We ran r2SCAN+rVV10 on a surface O atom (bonded to 4 La; 0.8 Å below the adsorbate-free surface's top heavy atom) beside reacted HF (split into F (on La) and H (on O)) on pristine hexagonal La$_{2}$O$_{3}$(0001) (adsorbed at a surface density of 0.83 × 10¹⁴ per cm²) (remark: other products may be lower) and found that its min. O-La bond distance is 2.30 Å and its largest bonded O–La distance is 2.67 Å.
When Mg on Al's site next to Zr on Al's site in wurtzite AlN (P63mc) (charge -1, spin 1/2, about Cs symmetry, nucleus: Al with 4 N at 1.84 to 1.90 Å, 3.25 Å from the atom with the most spin, mean of 2 alike) is calculated with HSE (remark: the isotropic part lacks core polarization), the principal ²⁷Al hyperfine coupling of smallest magnitude is 12.8 MHz, the principal ²⁷Al hyperfine coupling of second-largest magnitude is 13.6 MHz and the largest-magnitude principal component of A(²⁷Al) is 16.8 MHz.
When an O atom (bonded to 1 In and 2 Ga at 1.85 to 2.18 Å) in amorphous ternary oxide containing indium and gallium in a mole ratio of 1 to 5 (defect-free, melt-quenched sample 6) is calculated with r2SCAN with semicore states (remark: such values missed their lab check; a learned potential made the glass), the ¹⁷O quadrupolar coupling constant C_Q is 5.39 MHz.
When P$_\text{O}$ in beta-gallium sesquioxide (C2/m) (O site type: 3 × Ga at mean 1.87 Å, spin polarization 1 μB at q = +2 and 0 μB at q = +1, metastable minimum used for q = +2) is calculated with DD-r2SCAN (remark: one charge is never the lowest (negative U); the host also self-traps holes; such barriers missed their lab check, and real ones can be far lower), the Marcus barrier for hole capture in charge state +1 is 0.06 eV.
When Mg$_\text{i}$ in Al$_{8}$SbAs$_{7}$ (F$\bar{4}$3m) (ordered alloy) is calculated with HSE (remark: a lower state may be missing; this method missed its lab check), the q$_{max}$ (stable charge states) is 2 e.
We ran PBEsol on r2SCAN geometries on amorphous Ni$_{50}$Ta$_{50}$ with one Ni atom replaced by P (mean of the per-site values) (remark: the same calculation in r2SCAN missed its lab check; a learned potential made the glass; only 2 sites gave a value; sites were chosen for an easy hop of the host's atom) and found that its vacancy-mechanism activation energy referenced to Ni self-diffusion, ΔE$_{m}$ − E$_{b}$ with E$_{b}$ positive for attraction is -0.65 eV.
When O on N's site next to Si on N's site in beta-Si3N4 (P63/m) (charge -1, spin 1/2, on the N site with 3 Si at a mean 1.74 Å and the N site with 3 Si at a mean 1.74 Å, about C1 symmetry, nucleus: Si with 1 O at 1.66 Å, 2 N at 1.73 to 1.75 Å and 1 Si at 2.17 Å, 3.22 Å from the atom with the most spin) is calculated with PBEsol on HSE06 geometries (remark: the isotropic part lacks core polarization), the ²⁹Si a$_{iso}$ is -32.7 MHz and the ²⁹Si dipolar hyperfine coupling T (A∥ = a$_{iso}$ + 2T) is -3.44 MHz.
We ran GGA-PBEsol on Ta at the Σ3(111)[1$\bar{1}$0] symmetric tilt CTB of fcc Rh (solute coverage 1.33 atoms/nm²) (remark: the same calculation in r2SCAN missed its lab check) and found that its E$_{seg}$ at the most stable site (reference: most stable site in bulk Rh, negative = bound) is -0.08 eV.
We ran r2SCAN+rVV10 on the removal of one surface atom as CF4(g) on diamond(111), with one H on each top C atom, after replacing 18.3 H per nm² by F (surface unit cell of 0.88 nm²) (remark: not checked against measurements; an upper bound; its electronic state is in doubt) and found that its minimum removal energy over the sites sampled, any ligands coming from the surface is 6.75 eV.
When *MoO$_{2}$Br$_{2}$ → *MoOBr$_{2}$ + *O on C$_{2}$H$_{5}$*-precovered Mo(110), 3.6 C$_{2}$H$_{5}$* nm⁻² (1.12 nm² surface supercell) is calculated with harmonic transition-state theory on r2SCAN+rVV10//rev-vdW-DF2 (remark: the same calculation in rev-vdW-DF2 missed its lab check on clean surfaces' barriers; the layer rearranges into a higher form than its reference, and a lower one may exist; may be too fast, as any rise to the separated fragments isn't counted), the 200 °C forward rate constant, log10(k/s⁻¹) is 11.4, the 300 °C forward rate constant, log10(k/s⁻¹) is 11.6, the 400 °C forward rate constant, log10(k/s⁻¹) is 11.7 and the log10 of the reactive uptake coefficient at 300 °C, excluding site blocking by the layer is 0.0.
When the gas-phase ion-pair formation e⁻ + MgCl(NMe2) → MgCl⁻ + NMe2⁺ (rearranged) + e⁻ is calculated with B2GP-PLYP-D3(BJ)//ωB97X-D3(BJ) (remark: not checked against measurements), the reaction threshold energy from thermochemistry at 0 K is 7.08 eV.
When a nearest-neighbor La$_\text{Zr}$–Ge$_\text{Zr}$ pair in monoclinic zirconium(IV) oxide (charge 0, spin 1/2, about C1 symmetry, nucleus: Zr with 7 O at 2.02 to 2.37 Å, 2.13 Å from the atom with the most spin) is calculated with HSE (remark: a lower, rearranged state exists; the isotropic part is numerically unsure by about 3 MHz; the isotropic part lacks core polarization), the a$_{iso}$(⁹¹Zr) is 13.7 MHz.
When vacancy-mediated Sc diffusion in Ti$_{2}$CN (I4$_{1}$/amd) (ordered alloy, substitutional on the Ti site, paired with a Ti vacancy) is calculated with r²SCAN (remark: this method missed its lab check), the E$_{a}$ for diffusion at constant c$_{v}$ is 4.52 eV.
We ran r²SCAN on Er$_\text{Zr}$ in hafnium zirconate (P$\bar{1}$) (ordered alloy) (remark: this charge state isn't settled) and found that its Bader charge on Er for defect charge state q = +3 is 2.21 e.
We ran r2SCAN-D4/SMD//B3LYP-D4 on the Zn(OH)(H$_{2}$O)$_{2}$-OIn(OH)$_{2}$(H$_{2}$O) + HF$_{2}$⁻ reaction in water (Zn-O cleavage, cluster model of In, Ga, Zn or Sn oxide, e.g. IGZO, ITO) (3 additional explicit waters, etchant concentration 1 mol L⁻¹, via initial coordination of the entering ligand to the metal, not the lowest route located) (remark: this method missed its lab check; the metal has fewer neighbors than in many solids, so may react far more easily than its film; the metal may hold too few waters; ωB97M-V's barriers on metals are below measured ones; forms with a further bridge, which can be much lower, were left out) and found that its Δ‡G at 25 °C (greatest increase from the reactants or any preceding local minimum) is 36.9 kJ/mol.
When the Si–Si bond-breaking reaction between HF and the silicon model molecule SiF$_{3}$-SiF$_{3}$ in H2O solution (3 additional explicit H₂O, etchant at 1 mol L⁻¹, alternative pathway (associative) rather than the lowest found) is calculated with LC-ωPBE-D3(BJ)/SMD//B3LYP-D4 (remark: this method missed its lab check; rough, as a constrained structure stands in for a saddle), the Δ‡G at 25 °C (greatest increase from the reactants or any preceding local minimum) is 92.7 kJ/mol.
We ran HSE06-D3(BJ)//r2SCAN+rVV10 on the etch step (*Ge)(*GeH)2Ge(OH) + H2O(g) + H2O(g) → (*Ge)(*GeH)Ge(OH)2 + *GeH2 + H2O(g) (H2O breaking the Ge-Ge chain bond, with a second H2O as the proton's relay) on hydrogen-terminated germanium (110) with one Ge-H bond per top-layer atom (1.36 nm² supercell) (remark: r2SCAN+rVV10 missed its lab check on barriers; a lower path may exist) and found that its ΔE‡ relative to the adsorbed reactants is 2.51 eV, its ΔE‡ measured from the separated reactants is 1.70 eV and its reverse barrier height measured from the adsorbed product state is 0.98 eV.
We ran r2SCAN+rVV10 on a substrate-free HfO$_{2}$ film 8 cation layers thick, cut parallel to the (112) plane of the tetragonal P42/nmc crystal (NH$_{3}$ adsorbed on both surfaces at 1 per 36 Å² each, indexed to lattice parameters 3.6, 3.6 and 5.2 Å) (remark: not checked against measurements; it may have no barrier to the lower form; sensitive to the arrangement of H; only metastable) and found that its eff. coordination no., cation layer 1 from the higher-vacuum-level side is 5.7, its eff. coordination no., cation layer 2 from the higher-vacuum-level side is 6.1, its eff. coordination no., cation layer 3 from the higher-vacuum-level side is 7.1, its eff. coordination no., cation layer 4 from the higher-vacuum-level side is 6.2, its eff. coordination no., cation layer 5 from the higher-vacuum-level side is 6.4 and its eff. coordination no., cation layer 6 from the higher-vacuum-level side is 6.7.
When an O atom (bonded to 2 Ga and 2 Zn; 3.38 Å from the defect) at interstitial H (charge +1; as a hydroxyl; nearest metals Ga at 2.4 Å, Ga at 2.8 Å, Ga at 2.8 Å, Zn at 2.8 Å and Ga at 2.9 Å) in amorphous 1:2:1 indium-gallium-zinc oxide is calculated with r²SCAN (remark: not checked against measurements; a learned potential made the glass; includes a lasting rearrangement of the glass; without the cell's charged background, about 0.2 eV higher per unit of positive charge; with the core hole its sign may differ), the O 1s binding energy shift without final-state effects, relative to the O average in the defect-free film is 0.15 eV and the initial-state O 1s core-level binding energy shift relative to the same atom in the defect-free structure is 0.34 eV.
We ran r2SCAN+rVV10 on an adatom of Y on free-standing monolayer 1T-PtSe2 (remark: depends on the cell's size; the same atoms are lower as another defect; not checked against measurements) and found that its ΔH$_{f}$ for q = 0 with hcp Y as the reservoir is -0.67 eV.
When gaseous CoF(iPr-amd)⁻ (triplet, anion of: (N,N'-diisopropylacetamidinato)fluorocobalt) is calculated with ωB97X-D3(BJ), the Hirshfeld charge on Co is 0.00 e, the Hirshfeld charge on F is -0.45 e, the Hirshfeld charge on the iPr-amd (N,N'-diisopropylacetamidinato) ligand is -0.55 e, the unpaired spin population on cobalt from Hirshfeld analysis is 1.93, the unpaired spin population on fluorine from Hirshfeld analysis is 0.04 and the Hirshfeld spin population on the N,N'-diisopropylacetamidinato ligand is 0.03.
When the band of the skeletal bend at Si bonded to C, two O and Si (mixed with the Si-Si stretch of Si bonded to C, two O and Si; the highest in wavenumber of 3 such; one mode per cell) at the reacting site after the step Si-H* + SiPh(OMe)3 → Si-SiPh(OMe)2* + MeOH on H-terminated Si(100)-(2×1) (one H per dimer atom) (1.2 nm² supercell) is calculated with GGA-PBEsol (remark: the product may have lower forms), the harmonic frequency ω is 525 1/cm.
When Ni(CH$_{2}$CHCH$_{2}$)$_{2}$* → Ni(CH$_{2}$CHCH$_{2}$)(CH$_{2}$CHCH)* + H* on the Al-terminated NiAl(100) surface is calculated with optB88-vdW//rev-vdW-DF2 (remark: the same calculation in rev-vdW-DF2 missed its lab check), the forward barrier E$_{a}$,fwd, referenced to the adsorbed reactant is 0.78 eV and the TS energy vs. gas-phase reactant is -2.95 eV.
When an In atom (bonded to 6 O; 3.38 Å from the defect) at interstitial H (charge -1; as a hydroxyl; nearest metals In at 2.7 Å, In at 2.8 Å, Zn at 2.9 Å, In at 3.2 Å and In at 3.3 Å) in amorphous 10:1:1 indium-gallium-zinc oxide is calculated with LAK on r2SCAN geometries (remark: such values missed their lab check, which had only other elements; a learned potential made the glass; it may ionize in a larger cell; metals trap two of the electrons, and in HSE06 such forms are almost never as stable as charge +1), the indium-115 quadrupolar coupling C_Q is 187 MHz.
When an isolated Cr adatom at the A-type step (square microfacet) of Au(111) is calculated with r2SCAN+rVV10, the distance to the nearest Au atom at the step's foot is 2.67 Å, the Bader charge at the foot of the step is 0.88 e and the absolute value of the Hirshfeld magnetic moment at the step's foot is 4.27 μ_B.
When dissociation of adsorbed CH$_{2}$NH into adsorbed CH$_{2}$ and NH on the (101) surface of θ-CuAl$_{2}$, Al/Cu-terminated is calculated with harmonic transition-state theory on RPBE//rev-vdW-DF2, the 200 °C forward rate constant, log10(k/s⁻¹) is -0.1, the 300 °C forward rate constant, log10(k/s⁻¹) is 2.3, the 400 °C forward rate constant, log10(k/s⁻¹) is 4.0, the log10 of the reverse rate constant in s⁻¹ at 300 °C, per site at unit coverages is -1.7 and the log₁₀ of the surface reaction probability per collision from the gas phase at 300 °C is -7.7.
We ran r2SCAN with semicore states on an In atom (bonded to 5 O at 2.06 to 2.19 Å) in amorphous In-Zn oxide (In:Zn = 1:1) (defect-free, quenched sample 7) (remark: such values missed their lab check, which had only other elements; a learned potential made the glass; the sign means little, as η is near 1) and found that its indium-115 quadrupolar coupling C_Q is 100 MHz.
We ran HSE on a nearest-neighbor Li$_\text{i}$–C$_\text{Si}$ pair in α-quartz silicon(IV) oxide (charge 0, spin 1/2, about C1 symmetry, nucleus: Li with 4 O at 1.70 to 2.26 Å, part of the defect, 2.87 Å from the atom with the most spin) and found that its site-projected net spin of p character (PAW sphere) is 0.001 electrons.
We ran HSE06 ΔSCF on r2SCAN+rVV10 geometries on a surface Al atom (bonded to 5 O, and to Cl of the adsorbate; 1.6 Å below the adsorbate-free surface's top heavy atom) beside reacted SiMe3Cl (split into C3H9Si (on O) and Cl (on Al)) on hydroxyl-covered α-Al$_{2}$O$_{3}$(1$\bar{1}$02) bearing 4.1 bridging and 4.1 terminal OH per nm² (adsorbed at a surface density of 0.82 × 10¹⁴ per cm²) (remark: its lab check passed, but had no case like this; other products may be lower) and found that its Al 2p3/2 binding energy shift relative to the substrate peak is 0.26 eV.
When the elementary step CH$_{2}$C* → CHC* + H* on the Al termination of Al$_{3}$Ti(110) at 10.7 nm⁻² C precoverage (1.4 nm² surface supercell) is calculated with optB88-vdW//rev-vdW-DF2 (remark: the same calculation in rev-vdW-DF2 missed its lab check on clean surfaces' barriers; the layer has a lower arrangement that the search missed; the surface itself rearranges; counts from the reactant's rearranged layer; may include a further rebuilding of the surface), the difference in gas-referenced transition-state energy between the covered and clean surfaces (covered − clean) is -1.28 eV.
We ran r²SCAN on Rh$_\text{Cu}$ in copper (Fm$\bar{3}$m) (remark: not checked against measurements) and found that its Rh defect formation energy (reference: elemental bulk Rh) is 0.00 eV.
We ran LAK on r2SCAN geometries on an O atom (bonded to 4 In; 3.23 Å from the defect) at interstitial H (charge -1; as a hydroxyl; nearest metals In at 2.5 Å, In at 2.7 Å, In at 2.8 Å, In at 3.2 Å and In at 3.3 Å) in amorphous 4:1:1 indium-gallium-zinc oxide (remark: such values missed their lab check; a learned potential made the glass; metals trap two of the electrons, and in HSE06 such forms are almost never as stable as charge +1; includes a lasting rearrangement of the glass) and found that its ¹⁷O quadrupolar coupling constant C_Q is -2.97 MHz.